[r²SCAN] aluminum arsenide [F-43m], stretched along [111] with all other stress components relaxed to a constant 8 GPa hydrostatic pressure, stress and strain in excess of their hydrostatic values: separation of the aluminum–arsenic neighbours most extended by the load at 12.5% applied tensile strain = 2.570 Å, separation of the aluminum–arsenic neighbours most extended by the load at 15% applied tensile strain = 2.626 Å, separation of the aluminum–arsenic neighbours most extended by the load at 17.5% applied tensile strain = 2.692 Å, separation of the aluminum–arsenic neighbours most extended by the load at 20% applied tensile strain = 2.758 Å, separation of the aluminum–arsenic neighbours most extended by the load at 22.5% applied tensile strain = 2.851 Å, separation of the aluminum–arsenic neighbours most extended by the load at 25% applied tensile strain = 2.949 Å